DFT results

r²SCAN+rVV10 run on amorphous AlN, reaction Al-N + H2 → Al-H + H-N of one molecule with one Al-N bond, at one 1.97 Å bond picked as typical, with the attacked Al bonded to 4 N, and the leaving N to 4 Al at angles of 89°, 107° and 112° to the bond, in the product (remark: a learned potential made the glass; other bonds change too) finished: distance from the attacked Al to the leaving N = 3.01 Å, distance from the attacked Al to the molecule's attacking H = 1.66 Å, distance from the molecule's attacking H to the transferred H = 3.14 Å, distance from the leaving N to the transferred H = 1.03 Å